Calculations on Au4Zn2AlSn [R-3m] with r2SCAN yield an interband ε2 (0.5 eV) of 147, an interband ε2 (0.75 eV) of 78, an interband ε2 (1 eV) of 35, an interband ε2 (1.25 eV) of 20, an interband ε2 (1.5 eV) of 16 and an interband ε2 (2 eV) of 13.

With r2SCAN, we obtain for La2CrAl3 [R-3m] a mean Bader basin volume (La) of 23.8 Å³, a mean Bader basin volume (Cr) of 19.7 Å³ and a mean Bader basin volume (Al) of 22.6 Å³.

With r2SCAN, we obtain for Al<sub>4</sub>Pt<sub>3</sub>Rh [R3, #146] a states at the Fermi level of 0.46 per eV per atom.

With HSE06, we obtain for CaCuGeO4·H2O [P21/c] a computed least direct gap of 4.17 eV.